* rhombohedral ordered Sn0.2Si0.8C in R3m, #160: GGA-PBE computed largest gap near EF 1.083 eV, computed energy of the lowest unoccupied state relative to the highest occupied state 1.083 eV
* tetragonal ordered Cd0.5Zn0.5C2N2S2 in I-4, #82, neutral V_C center, 28-atom cell: GGA-PBEsol computed largest gap near EF 0.884 eV, computed energy of the lowest unoccupied state relative to the highest occupied state 0.623 eV
* monoclinic Hg2Cd4S5Se in Cm, #8: HSE03 computed largest gap near EF 1.185 eV, computed energy of the lowest unoccupied state relative to the highest occupied state 1.185 eV
* orthorhombic ordered Hf0.25Zr0.75O2 in Pmm2, #25, neutral V_O center (site 3 of 6), 24-atom cell: HSE06@PBE computed largest gap near EF 3.470 eV, computed energy of the lowest unoccupied state relative to the highest occupied state 1.965 eV